Computed values

Task: estimate the r2SCAN result for Ta8Ni3Pt (I4122).
Answer: formation energy -0.31 eV per atom

Task: estimate the r2SCAN result for cubic HfCo$_2$Ga (Pm$\bar{3}$m) (remark: doubtful: it includes the strain energy of another functional's geometry).
Answer: formation energy -0.36 eV per atom

Q: What does PET-OMAD-S (machine-learned potential) give for orthorhombic Cu$_2$HgGeS$_2$Te$_2$ (Fmm2)?
A: The G$_H$ is 18.36 GPa, the Hill-averaged Young's modulus is 49.93 GPa, the Hill-averaged Poisson ratio is 0.360, the longitudinal wave speed c$_L$ in a polycrystal is 3.636 km s⁻¹, the S-wave velocity of the polycrystalline material is 1.702 km s⁻¹ and the Θ$_D$ (elastic) is 199.0 K.

Q: What does r2SCAN give for tetragonal Nb$_2$Au (I4/mcm)?
A: The density of states within about 0.2 eV of the Fermi energy is 0.888 states/eV per atom.

Task: estimate the rev-vdW-DF2 result for monoclinic CCdTS (C2).
Answer: atomic volume 18.0 Å³ per atom

Q: What does HSE06 give for tetragonal InAl$_4$Sb$_2$As$_3$ (I$\bar{4}$m2)?
A: The atomic volume is 26.5 Å³ per atom.

Q: What does HSE06 give for tetragonal MgMnSe$_2$ (P4/mmm) (remark: not the ground state)?
A: The maximum local spin moment is 4.680 Bohr magnetons.

Q: What does PBEsol give for tetragonal MnAuAg (I4mm) (remark: doubtful)?
A: The MAE (positive for easy axis) is -0.095 meV per atom.

Q: What does LAK give for hexagonal titanium(II) sulfide (P$\bar{6}$m2) (external pressure of 16 GPa)?
A: The density of states within about 0.2 eV of the Fermi energy is 0.132 states/eV per atom.

Q: What does SevenNet-0 (machine-learned potential) give for rhombohedral Ca$_2$LaAg$_2$In$_7$ (R$\bar{3}$m)?
A: The atomic volume is 25.7 Å³ per atom.

Q: What does PBEsol give for Sn3Si2 (R-3m) (+1% biaxial strain in the (0001) plane)?
A: The density of states within about 0.2 eV of the Fermi energy is 0.053 states/eV per atom, the strain energy is 2.070 meV per atom and the mean in-plane stress σ$_∥$ (positive = tensile) is 1.167 GPa.

Q: What does HSE06 give for Na2Nb2Se3S (P3m1)?
A: The calculated E$_g$ (direct) is 1.370 eV and the orientationally averaged effective hole mass (harmonic average) is 0.635 m_e.